gas-phase reaction InMe2(NHiPr) → InMe2(NH2) + propene | transition-state theory on r2SCAN-D4//PBE0-D3(BJ) (remark: not checked against measurements) | log10 of the high-pressure rate constant in s⁻¹ (200 °C): -14.7 | log10 of the high-pressure rate constant in s⁻¹ (300 °C): -9.7 | log10 of the high-pressure rate constant in s⁻¹ (400 °C): -6.2
clean monoclinic ZrO₂(1̄11), ordered monolayer of the thiol C8H18S (R-SH → RS* + H*, R = octyl, H* on a surface anion), 2.25 molecules per nm², 1 per cell | rev-vdW-DF2 (remark: this kind of calculation missed its lab check; such tilts were far too large) | tilt of the tails from the surface normal: 70 degrees
the reaction Co(acac)* + H* → Co* + Hacac* on Al/Co-terminated CoAl(110), Hacac: acetylacetone (enol), acac: acetylacetonate | harmonic transition-state theory on RPBE//rev-vdW-DF2 (remark: the program warned about an electronic state; may include the slab's own magnetism; only an estimate, as no saddle converged) | log10 of the forward rate constant in s⁻¹ (200 °C, per site at unit coverages): -4.5 | log10 of the forward rate constant in s⁻¹ (300 °C, per site at unit coverages): -1.2 | log10 of the forward rate constant in s⁻¹ (400 °C, per site at unit coverages): 1.2
quartz (silicon(IV) oxide) [P3₂21], pair made of a Hf dopant on a Si site and a vacancy on the O sublattice, charge +1, spin 1/2, about C1 symmetry, nucleus: O with 2 Si at 1.58 to 1.64 Å, 1.58 Å from the atom with the most spin | HSE06 (remark: this charge is never the stable one) | principal ¹⁷O hyperfine value (smallest in size): -22.7 MHz | principal ¹⁷O hyperfine value (middle in size): -23.2 MHz | principal ¹⁷O hyperfine value (largest in size): -58.7 MHz | core-polarization part of the isotropic ¹⁷O hyperfine coupling: 9.11 MHz
manganese–gallium neutral-atom pair in isolation, lowest electronic state found, classical scattering by the repulsive part of the potential, Mn striking Ga at rest, by laboratory energy | scalar-relativistic r2SCAN (remark: not checked against measurements) | nuclear stopping cross section (at 179 eV): 316 eV Å² | nuclear stopping cross section (at 536 eV): 575 eV Å² | nuclear stopping cross section (at 1788 eV): 983 eV Å² | nuclear stopping cross section (at 5364 eV): 1530 eV Å²
reaction WF₂Cl₂(g) + e⁻ → WF₂Cl(g) + Cl⁻(g) | B2GP-PLYP-D3(BJ)//ωB97X-D3(BJ) (remark: not checked against measurements) | thermochemical threshold energy at 0 K: 0.25 eV
Sn adatom on free-standing monolayer 2H-MoS₂ | rev-vdW-DF2 (remark: such values missed their lab check) | transition level above valence band (+2/+1): -0.12 eV | transition level below conduction band (+2/+1): 1.85 eV | transition level relative to the vacuum level (+2/+1): -6.28 eV | transition level above valence band (+1/0): 0.93 eV | transition level below conduction band (+1/0): 0.79 eV | transition level relative to the vacuum level (+1/0): -5.23 eV
hydroxyl-terminated monoclinic HfO₂(1̄11) with 2.3 terminal and 2.3 bridged OH per nm², band of the skeletal bend at Mo bonded to five C and O (mixed with the skeletal bend at O bonded to C and Hf; the highest in wavenumber of 3 such; one mode per cell) at the reacting site after the step Mo(CO)6 → Mo(CO)5* + CO, 1.3 nm² cell | r2SCAN+rVV10 (remark: the product may have lower forms) | share of the named motion in the band: 48 %
N adatom on bcc W(110), one per surface cell, 114 Å² surface cell | r2SCAN + Boltzmann transport (remark: this method missed its lab check) | diffuseness 1 - p of electron scattering (share of drift momentum lost, 0 if specular): 0.352 | added resistivity times thickness per surface of a thick film (averaged over current directions): 5.11 μΩ cm nm | added resistivity times thickness per surface of a thick film (current along [001]): 6.41 μΩ cm nm | added resistivity times thickness per surface of a thick film (current along [1-10]): 3.82 μΩ cm nm | diffuse-scattering cross-section per defect: 35.3 Å² | rise in resistivity times thickness over the clean surface's, scaled to one defect per nm²: 5.14 μΩ cm nm
amorphous HfO₂ capped with amorphous La₂O₃, Hf atom (bonded to 6 O at 2.03 to 2.21 Å; 5.7 Å into the amorphous HfO2 from the interface) in a stack | PBEsol ΔSCF on HSE06 geometries (remark: atoms' shifts narrowly missed their lab check; one small model of the interface; the frozen core made Hf's shifts 21% too large in test molecules) | core-level Hf 4f binding-energy shift (relative to the mean line inside the amorphous HfO2): 0.02 eV | initial-state part of the Hf 4f shift (relative to the mean line inside the amorphous HfO2): 0.01 eV | final-state (screening) part of the Hf 4f shift (relative to the mean line inside the amorphous HfO2): 0.01 eV
H₂ on the clean bixbyite In₂O₃(111) surface, coverage 0.56 per nm², intact | RPBE-D3//r2SCAN+rVV10 | adsorption energy (negative if bound): -0.12 eV
amorphous indium gallium zinc oxide with an atomic ratio of In:Ga:Zn = 1:1:4, O atom (neighbours Ga at 1.83 Å (which has 4 O), Ga at 1.94 Å (5 O), Zn at 1.96 Å (4 O)), defect-free, quenched sample 2, 1 eV broadening, energy scale calibrated to ZnO's measured peak | r2SCAN with a full core hole (remark: such values missed their lab check; a learned potential made the glass) | onset of the O K-edge absorption (where the cross-section reaches 0.25 Mb): 532.45 eV | centroid of the O K-edge absorption (over 528 to 548 eV): 538.90 eV | peak energy of the O K-edge absorption (1st of 2 peaks): 534.4 eV | peak energy of the O K-edge absorption (2nd of 2 peaks): 537.7 eV
gaseous Si(OH)(OtBu)3, name: tris(tert-butoxy)(hydroxy)silane | ωB97X-D3(BJ) | Hirshfeld charge on the Si atom: 0.54 e | Hirshfeld charge on the hydroxo ligand: -0.14 e | Hirshfeld charge on each tert-butoxo ligand: -0.13 e
amorphous In-Ga oxide (In:Ga = 2:1), Ga atom (neighbours O at 1.87, 1.88, 1.90 and 1.91 Å; nearest metal In at 3.14 Å; 4.4 Å from the defect) at an O vacancy (charge +1; the missing O was bonded to 4 In; nearest metals In at 2.1 Å, In at 2.2 Å, In at 2.3 Å, In at 2.7 Å and Ga at 3.6 Å) | HSE06 on r2SCAN geometries (remark: not checked against measurements; a learned potential made the glass; this method's Ga and In couplings were 30 to 70% too small in two measured radicals; the isotropic part lacks core polarization; this form is never the stable one in HSE06) | isotropic ⁶⁹Ga hyperfine coupling: 53.3 MHz | principal ⁶⁹Ga hyperfine value (smallest in size): 50.8 MHz | principal ⁶⁹Ga hyperfine value (middle in size): 51.2 MHz | principal ⁶⁹Ga hyperfine value (largest in size): 57.8 MHz
the reaction CH3CHC* → CH2CHC* + H* on Ru/Si-terminated CsCl-type RuSi(110) | RPBE//rev-vdW-DF2 | activation barrier from the adsorbed reactant: 1.53 eV
near-interface oxygen vacancy in a-Al₂O₃/a-InGa₃Zn₂O₈, 3.1 Å into the amorphous Al2O3 from interface 2, at a site bonded to 3 Al | HISS (remark: one site in one model; a lower structure may be missing; the same calculation in HSE06 missed its lab check) | effective correlation energy U (charge +1): -1.06 eV